Computed values

orthorhombic potassium metaaluminate; r²SCAN; closest Al–O contact distance 1.76 Å; closest K–O contact distance 2.68 Å
scandium vanadium fluoride ScVF7 (Cmcm); r2SCAN+U; closest V–F contact distance 1.74 Å; closest Sc–F contact distance 2.03 Å
Y4SbAsSe2 (P2/m); r2SCAN+rVV10; closest Y–As contact distance 2.88 Å; closest Y–Se contact distance 2.89 Å; closest Y–Sb contact distance 2.98 Å
francium thallium arsenide Fr3TlAs2 (Ibam); r2SCAN+rVV10; closest Tl–As contact distance 2.82 Å; closest Fr–As contact distance 3.61 Å
Tl-1212 Cu2PrBa2TlO7; r2SCAN+U; closest Cu–O contact distance 1.96 Å; closest Tl–O contact distance 2.07 Å; closest Pr–O contact distance 2.49 Å; closest Ba–O contact distance 2.58 Å
C13H15F3N2OS (P21); r2SCAN+rVV10; closest H–N contact distance 1.03 Å; closest C–H contact distance 1.08 Å; closest C–N contact distance 1.15 Å; closest C–F contact distance 1.33 Å; first-neighbor distance r(C–C) 1.39 Å; closest O–S contact distance 1.49 Å
C5H9N2O8Sm (C2221); r2SCAN+rVV10; closest N–H contact distance 1.02 Å; closest H–C contact distance 1.09 Å; closest C–O contact distance 1.25 Å; closest Sm–O contact distance 2.34 Å
A15 AuZr3 (Pm-3n); r²SCAN; first-neighbor distance r(Zr–Zr) 2.75 Å; closest Zr–Au contact distance 3.08 Å
La2CuZn (Fm-3m); r²SCAN; closest La–Cu contact distance 3.21 Å; closest La–Zn contact distance 3.21 Å
C8H4O4Sn (C2); r2SCAN+rVV10; closest H–C contact distance 1.08 Å; closest C–O contact distance 1.24 Å; first-neighbor distance r(C–C) 1.39 Å; closest Sn–O contact distance 2.21 Å
rubidium zinc palladium fluoride Rb2Zn3PdF12 (R-3m); r²SCAN; closest Pd–F contact distance 1.92 Å; closest Zn–F contact distance 1.96 Å; closest Rb–F contact distance 2.91 Å
rubidium plutonium vanadium sulfide Rb3Pu3VS8 (R-3m); r2SCAN+rVV10; closest V–S contact distance 2.53 Å; closest Pu–S contact distance 2.75 Å; closest Rb–S contact distance 3.27 Å